Computed values

We ran DFT (r2SCAN) on Se at a substitutional site (Se_{Si}) in diamond cubic silicon (in its lowest form at each charge) and found that its principal value of the isotropic elastic dipole tensor, P, for q = +2 and EF = E_VBM (positive = expansive) is 3.6 eV.